Calculated properties

We ran DFT (r2SCAN) on ordered Ba0.5Sr0.5Pb2 (P2/m) (periodic 1/1 multilayer) and found that its density is 7.980 g/cm³, its mean distance to the nearest neighbour is 3.197 Å, its lattice constant a is 5.376 Å, its lattice constant b is 4.895 Å, its lattice constant c is 8.334 Å and its β of the conventional cell is 90.92 °.
When W8CoNi (P4/m) (1 + 1 superlattice) is calculated with DFT (PBEsol), the density is 17.78 g/cm³, the mean distance to the nearest neighbour is 2.661 Å, the lattice constant a is 6.845 Å, the lattice constant c is 3.166 Å, the mean distance from Ni to its 8 nearest neighbours is 2.670 Å and the mean distance from Co to its 8 nearest neighbours is 2.671 Å.